{"formula": "structurally rearranged fluorine-bearing amorphous SiO₂ that has adsorbed 5.5 HF molecules per square nanometer", "case": "removal of one surface atom as H2O(g), lateral cell area of 1.45 nm²", "xc": "r²SCAN+rVV10", "remark": "not checked against measurements; a rebuilt layer, which a real surface needn't reach; an upper bound; one patch of a glass that a learned potential made", "removal energy (at the easiest site found, with any ligands taken from the surface) [eV]": 0.69}
{"formula": "gas-phase reaction SiH3(NHEt) → SiH2 + EtNH2", "xc": "r²SCAN-D4//PBE0-D3(BJ)", "remark": "not checked against measurements; the saddle lies below the separated products", "activation enthalpy at 298 K (one step) [kJ/mol]": 267.6}
{"formula": "InP", "sg": "F4̄3m, No. 216", "case": "In_P at the P core of the perfect 60° dislocation, Burgers vector 1/2⟨110⟩, line along ⟨110⟩, glide plane (111), core structure: glide set, with a 5/7 ring and a single period, one defect per 16.7 Å of line", "xc": "DFT-r2SCAN", "remark": "not checked against measurements; includes the potential of a charged line, which depends on the cell", "transition level above the bulk valence band (+2/+1, at the core) [eV]": 0.67}
{"formula": "splitting of Si(CH₃)(OH)* into co-products CH₃* and SiOH* on the (110) face of molybdenum", "xc": "r²SCAN+rVV10//rev-vdW-DF2", "remark": "the same calculation in rev-vdW-DF2 missed its lab check", "activation barrier from the adsorbed reactant [eV]": 0.57}
{"formula": "isolated Tc⁰–I⁰ atom pair", "case": "b = 0 trajectory on the lowest electronic state found, as a function of relative translational energy", "xc": "scalar-relativistic ωB97M-V", "remark": "not checked against measurements", "distance of closest approach (at 1 eV) [Å]": 1.999, "distance of closest approach (at 3 eV) [Å]": 1.916, "distance of closest approach (at 10 eV) [Å]": 1.747, "distance of closest approach (at 30 eV) [Å]": 1.526, "distance of closest approach (at 100 eV) [Å]": 1.240, "distance of closest approach (at 300 eV) [Å]": 0.973}
{"formula": "hydroxylated monoclinic HfO2(-111), with 2.3 terminal OH and 2.3 bridging OH per nm²", "case": "S atom (bonded to 3 O and C) of intact adsorbed MeSO3H, coverage 0.76 per nm²", "xc": "r²SCAN+rVV10", "remark": "at best metastable, as a reacted form is lower", "shortest bond length S-O [Å]": 1.45, "longest bond length S-O [Å]": 1.56, "bond length S-C [Å]": 1.75, "height above the adsorbate-free surface's top heavy atom [Å]": 1.2}
{"formula": "isolated Tc⁰–Au⁰ atom pair", "case": "for the lowest-energy unrestricted determinant found", "xc": "scalar-relativistic Hartree-Fock", "remark": "unlike r2SCAN's", "net number of unpaired spins (0.45 Å apart)": 2, "net number of unpaired spins (0.6 Å apart)": 4, "net number of unpaired spins (0.7 Å apart)": 4, "net number of unpaired spins (0.9 Å apart)": 4, "net number of unpaired spins (1.8 Å apart)": 6}
{"formula": "hydroxylated monoclinic ZrO2(-111), with 4.5 bridging OH per nm²", "case": "MoO2Cl2 adsorbed on a full inhibitor layer of trimethoxy(propyl)silane (bound by Si(nPr)(OMe)3 + H* → SiC5H13O2* + CH4O; 2.3 per nm²), less one molecule per cell,, 1.33 nm² cell", "xc": "r²SCAN+rVV10", "remark": "not checked against measurements", "molecular adsorption energy (negative if bound) [eV]": -2.51}
{"formula": "Na_i in amorphous CaMgSi₂O₆", "case": "charge state 0, averaged over cells", "xc": "DFT-r2SCAN", "remark": "a learned potential made the glass; charge or spin leaves the guest in some cells", "Bader charge of Na (at the transition state of migration) [e]": 0.85, "net spin moment (at the transition state of migration) [μB]": 1, "distance from Na to its nearest atom (at the transition state of migration) [Å]": 2.14, "strain energy of the glass (at the transition state of migration) [eV]": 3.57}
{"formula": "MoP", "sg": "P-6m2", "case": "free-standing 1.11 nm thick (0001) film, 7 atomic layers, both faces Mo-terminated, with 5.5 F atoms/nm² adsorbed in an ordered layer on the top face, 300 K, current along [1-100]", "xc": "PBEsol on rescaled r²SCAN geometries", "remark": "not checked against measurements; functionals differ widely on its moments", "ballistic conductance per width (Fermi level shifted by -0.2 eV) [G₀/nm]": 9.89, "ballistic conductance per width (Fermi level shifted by -0.1 eV) [G₀/nm]": 9.92, "ballistic conductance per width (Fermi level shifted by +0.1 eV) [G₀/nm]": 8.26, "ballistic conductance per width (Fermi level shifted by +0.2 eV) [G₀/nm]": 7.82}
{"formula": "near-interfacial oxygen vacancy in the Al₂O₃/GaN(0001) system", "case": "3.6 Å from the Ga-face GaN (0001) interface (interface 1) into the amorphous Al₂O₃, bonded to 3 Al", "xc": "DFT-HSE06", "remark": "one site in one model; shallow levels aren't counted; a lower structure may be missing", "stable charge with the Fermi level at the VBM of GaN [e]": 2, "stable charge with the Fermi level at the CBM of GaN [e]": 0.00}
{"formula": "hydrogen-covered silicon (001)-2×1 surface with its in-plane lattice parameter changed by +3.0%", "case": "reaction Ge (second layer) + Si (top layer) → Ge (top layer) + Si (second layer) (direct exchange between the top two layers; the two bonded atoms swap places directly, with no adatom or vacancy to help), 2.51 nm² slab cell", "xc": "transition-state theory on HSE06-D3(BJ)//r²SCAN+rVV10", "remark": "not checked against measurements", "log10 of the rate constant of crossing the barrier in s⁻¹ (400 °C)": -12.5, "log10 of the rate constant of crossing the barrier in s⁻¹ (600 °C)": -6.3, "log10 of the rate constant of crossing the barrier in s⁻¹ (800 °C)": -2.5, "log10 of the rate constant of crossing the barrier in s⁻¹ (1000 °C)": 0.2}
{"formula": "amorphous InGaZnO₄ (a-InGaZnO₄)", "case": "O atom (bonded to 1 In and 3 Zn at 1.91 to 2.13 Å), quenched structure 1, no defects", "xc": "r²SCAN with semicore states", "remark": "such values missed their lab check; a learned potential made the glass", "quadrupole coupling C_Q of ¹⁷O [MHz]": -1.21}
{"formula": "Ce-doped Pca21 ZrO₂, 6.25% of cation sites, with (010)-layered dopants occupying adjacent cation planes in sequence", "case": "at zero stress, Zr₃₀Ce₂O₆₄ supercell without domain walls, tensor axes: 1 long axis, 3 along P (P = 0 in fluorite)", "xc": "DFT (LDA)", "remark": "not checked against measurements", "elastic constant C11 [GPa]": 390, "elastic constant C22 [GPa]": 387, "elastic constant C33 [GPa]": 363, "elastic constant C23 [GPa]": 134, "elastic constant C13 [GPa]": 130, "elastic constant C12 [GPa]": 165}
{"formula": "gas-phase reaction AsH2(NiPr2) → AsH + HNiPr2", "xc": "transition-state theory on r²SCAN-D4//PBE0-D3(BJ)", "remark": "not checked against measurements; the products need a change of spin", "log10 of the high-pressure rate constant in s⁻¹ (200 °C)": -4.3, "log10 of the high-pressure rate constant in s⁻¹ (300 °C)": -1.3, "log10 of the high-pressure rate constant in s⁻¹ (400 °C)": 0.9}
{"formula": "polar orthorhombic HfO₂ with Si substituting for 3.12% of the cations", "case": "zero external stress, one special quasi-random Hf₃₁SiO₆₄ cell, domain-wall-free switching with interchange of the spacer and polar layers", "xc": "DFT-PBEsol", "remark": "not checked against measurements; another path to the same state is lower", "switching barrier [meV per formula unit]": 62.7}
{"formula": "Ge-I", "case": "single vacancy (VGe), energetically preferred configuration in each charge state", "xc": "DFT-r2SCAN", "remark": "the spin is unsure", "transition level above valence band (-1/-2) [eV]": 0.28, "pressure coefficient of the transition level's height above the valence band (-1/-2) [meV/GPa]": -9, "pressure coefficient of the transition level's depth below the conduction band (-1/-2) [meV/GPa]": 56}
{"formula": "B-doped wurtzite Al₀.₆₇Sc₀.₃₃N with B on 2.08% of cation sites", "case": "no applied stress, one SQS realization with cell contents Al₃₁Sc₁₆BN₄₈", "xc": "HSE06 on r²SCAN+rVV10 geometries", "remark": "this method missed its lab check", "calculated band gap (counting any defect levels) [eV]": 4.10}
{"formula": "an antiparallel bilayer of HfSe2 sliding from AbC AcB to AbC BaC stacking", "case": "at -4% biaxial strain, sites lettered from the bottom, anions in capitals", "xc": "DFT (LDA)", "remark": "not checked against measurements", "lattice constant (fixed at the lone layer's with this strain) [Å]": 3.527, "2D elastic constant C11 of one layer [N/m]": 62.1, "2D elastic constant C12 of one layer [N/m]": 9.4}
{"formula": "In-Ga-Zn oxide (amorphous, 1:3:2 metal atomic ratio)", "case": "Ga atom (bonded to 4 O; 3.73 Å from the defect) at interstitial H (charge -1; as a hydroxyl; nearest metals Ga at 2.4 Å, In at 2.7 Å, In at 2.8 Å, Ga at 3.1 Å and Zn at 3.4 Å)", "xc": "HSE06 on r²SCAN geometries", "remark": "such values missed their lab check; a learned potential made the glass; metals trap two of the electrons, and in HSE06 such forms are almost never as stable as charge +1", "quadrupole coupling C_Q of ⁷¹Ga [MHz]": 12.6}
{"formula": "Cl-adsorbed hcp Ru(101̄1) surface with one Cl adatom per surface cell", "case": "as-cut d12 = 0.34 Å, 105 Å² surface cell", "xc": "DFT-r2SCAN", "mean Ru-Cl bond length between added atoms and the substrate [Å]": 2.45}
{"formula": "surface reaction HCOOH_ads → COOH_ads + H_ads on Rh(111) with 6.0 × 10¹⁴ cm⁻² of preadsorbed Cl", "case": "simulation cell of 1.01 nm² in the surface plane", "xc": "harmonic transition-state theory on rev-vdW-DF2", "remark": "this method missed its lab check on clean surfaces' barriers; any barrier to entering the layer is left out", "log10 of the reaction probability per collision from the gas (300 °C, if the layer doesn't block it)": -2.8}
{"formula": "Al3Sc", "sg": "Pm-3m", "case": "Li migration by the vacancy mechanism, on Al's site, paired with a vacancy of Al, rich limits set by the pure elements or spontaneous vacancies, ignoring other compounds", "xc": "PBEsol on r²SCAN geometries", "remark": "the same calculation in r2SCAN missed its lab check; diffusion in real samples may be far faster", "activation energy of diffusion with equilibrium vacancies (Al-rich) [eV]": 2.70, "activation energy of diffusion with equilibrium vacancies (Sc-rich) [eV]": 2.07}
{"formula": "unsupported 6-cation-layer (100) slab cleaved from ferroelectric o-ZrO₂ (Pca21)", "case": "polar axis c, 1×2 cell, bare, doped with 1 Ti for Zr per 51 Å² cell, dopants in the outermost cation layer", "xc": "PBEsol on r²SCAN+rVV10 geometries", "remark": "the same calculation in r2SCAN+rVV10 missed its lab check; includes the doped film's leaving its phase with the dopants in the middle", "segregation energy from the film's middle (negative if favorable) [eV per Ti]": -0.330}